Computed values

Compound & System & Method & Remark & Energy of the transition state relative to the neutral passivated site alone and a hole at the valence edge of In0.5Ga0.5As [eV] \\
\hline
unsaturated Ga bond with As_2O back-bonds near the interface of Al2O3 on cation-terminated In0.5Ga0.5As(001) & 0.5 Å into the In0.5Ga0.5As from interface 1, the upper cation-terminated (001) face of In0.5Ga0.5As against Al2O3, total charge +1, reaction: Ga-H → bare Ga + H in a nearby bond & r²SCAN & one path at one site in one model; the bonds that change differ from those named; a higher saddle may be missing; not checked against measurements & 1.68 \\